{"compound": "the gas-phase dissociative ionization e⁻ + S(OH) → S + OH⁺ + 2 e⁻", "method": "CCSD(T)//ωB97X-D3(BJ)", "remark": "not checked against measurements", "reaction threshold energy from thermochemistry at 0 K [eV]": 16.12}
{"compound": "electron-impact fragmentation of MoClBr₃ gas into the cation MoClBr₂⁺ and the atomic anion Br⁻", "method": "ωB97M-V//ωB97X-D3(BJ)", "remark": "not checked against measurements", "reaction threshold energy from thermochemistry at 0 K [eV]": 8.32}
{"compound": "gas-phase ion-pair formation e⁻ + Te(NMe2) → Te⁻ + NMe2⁺ + e⁻", "method": "PBE0-D3(BJ)//ωB97X-D3(BJ)", "remark": "not checked against measurements; a ground state's spin is unsure; the ion is taken intact, though it has a lower isomer", "reaction threshold energy from thermochemistry at 0 K [eV]": 8.65}
{"compound": "gas-phase negative ion formation via e⁻ + MnOCl₂ → MnCl₂⁻ + O", "method": "r2SCAN-D4//ωB97X-D3(BJ)", "remark": "not checked against measurements", "reaction threshold energy from thermochemistry at 0 K [eV]": 1.96}
{"compound": "gas-phase dissociative electron attachment e⁻ + ZrCl3(OSiMe3) → ZrCl3⁻ + OSiMe3", "method": "PBE0-D3(BJ)//ωB97X-D3(BJ)", "remark": "not checked against measurements; a ground state's spin is unsure", "reaction threshold energy from thermochemistry at 0 K [eV]": 4.37}
{"compound": "gas-phase dissociative electron attachment e⁻ + 4-MeC6H4NH2 → C7H8N⁻ (SMILES Cc1ccc([NH])cc1) + H", "system": "parent molecule: 4-methylaniline", "method": "PBE0-D3(BJ)//ωB97X-D3(BJ)", "remark": "not checked against measurements", "reaction threshold energy from thermochemistry at 0 K [eV]": 2.33}
{"compound": "gas-phase negative ion formation via e⁻ + VCl₃(SH) → VCl₂(SH)⁻ + Cl", "method": "ωB97M-V//ωB97X-D3(BJ)", "remark": "not checked against measurements; unsure, as CCSD(T) disagrees", "reaction threshold energy from thermochemistry at 0 K [eV]": 0.18}
{"compound": "electron attachment to an isolated TeO(OH) molecule with dissociation into neutral TeO and the OH⁻ anion", "method": "r2SCAN-D4//ωB97X-D3(BJ)", "remark": "not checked against measurements", "reaction threshold energy from thermochemistry at 0 K [eV]": 1.06}
{"compound": "I⁻ production by DEA to gas-phase FeI₂(CO)₄ with FeI(CO)₄ as the neutral fragment", "method": "PBE0-D3(BJ)//ωB97X-D3(BJ)", "remark": "not checked against measurements", "reaction threshold energy from thermochemistry at 0 K [eV]": -1.38}
{"compound": "electron-impact fragmentation of GeF₂(OH)₂ gas into the cation GeF(OH)₂⁺ and the atomic anion F⁻", "method": "CCSD(T)//ωB97X-D3(BJ)", "remark": "not checked against measurements", "reaction threshold energy from thermochemistry at 0 K [eV]": 10.55}
{"compound": "the gas-phase dissociative ionization e⁻ + tBuCOOH → tBu + HOCO⁺ + 2 e⁻", "system": "parent molecule: pivalic acid", "method": "r2SCAN-D4//ωB97X-D3(BJ)", "reaction threshold energy from thermochemistry at 0 K [eV]": 11.58}
{"compound": "electron-impact fragmentation of SeOCl₂ gas into the cation SeCl₂⁺ and the atomic anion O⁻", "method": "PBE0-D3(BJ)//ωB97X-D3(BJ)", "remark": "not checked against measurements", "reaction threshold energy from thermochemistry at 0 K [eV]": 11.42}